First-principles data

Formula, Space group, System, Functional, Remark, Configurational energy relative to the ordered P3m1 structure containing 25% unlike pairs [meV per atom]
trigonal ordered Ga0.5Al0.5N, P3m1, ordered P3m1 structure with 38% unlike-atom pairs, DFT (PBEsol), -, 0.817
trigonal PtSSe, P-3m1, ordered P-3m1 structure with 25% unlike-atom pairs, DFT-LDA, doubtful: it includes the strain energy of another functional's geometry, 4.998
trigonal ordered Mg0.375Zn0.625O, P3m1, ordered P3m1 structure with 12% unlike-atom pairs, DFT (PBEsol), -, 1.554
InGaN2, P3m1, P3m1 order with 50% unlike pairs, MACE-MPA-0+D3(BJ) (machine-learned potential), -, -6.930